First-principles data

HSE06 hybrid DFT predicts that HfPb2GeO8 in Cmm2 (on the lattice of HfSn2GeO8) has a computed lowest direct band-gap energy E_dir of 2.570 eV.
PET-OMat-S (machine-learned potential) gives ZrPtNiGa in P-6m2 an atomic volume of 16.2 Å3/atom.
PET-MAD-S 1.6 (machine-learned potential) gives Hg4S2SeTe in P-4m2 a c44 of 20.42 GPa, a ν_VRH of 0.368, a longitudinal sound velocity vl (polycrystalline) of 2.950 km/s, a S-wave velocity of the polycrystalline material of 1.347 km/s and a Debye characteristic temperature from elastic data of 146.7 K.
DFT-LDA predicts that RbLi2Bi in R3m (at the lattice parameters of RbLi2Sb) has an average DOS within approximately ±0.2 eV of the Fermi level of 0.057 states/eV per atom.